Computed values

## RbMnZnAs2 [Pnma]
the study of a magnetic slab (r²SCAN) results
rise of the most magnetic element's moment at the face: 0.03 μB

## Mn2AlTe4 [Pnma], face: (1 0 0)
the study of a magnetic slab (r²SCAN) results
rise of the most magnetic element's moment at the face: -0.18 μB

## Mn2AsTe [I-42d, #122]
the study of a magnetic slab (r²SCAN) results
rise of the most magnetic element's moment at the face: -0.01 μB

## LiMgMn2Te4 [I-4]
the study of a magnetic slab (r²SCAN) results
rise of the most magnetic element's moment at the face: 0.13 μB

## ordered CoSe0.5S1.5 [Pm, #6], face: (0 0 1)
the study of a magnetic slab (r²SCAN) results
rise of the most magnetic element's moment at the face: 0.04 μB

## TaMnCo2Sb2 [I-42d], face: (1 1 2)
the study of a magnetic slab (r²SCAN) results
rise of the most magnetic element's moment at the face: 0.01 μB

## CuMnSe2 [I-42d, #122]
the study of a magnetic slab (r²SCAN) results
rise of the most magnetic element's moment at the face: -0.15 μB